DFT results

According to r2SCAN meta-GGA, β-Al2TiO5 (Cmcm) (ε_[001] = -1%, uniaxial) has a largest Ti–ligand distance in the first coordination shell of 2.125 Å and a mean ε_trans of 0.252 %.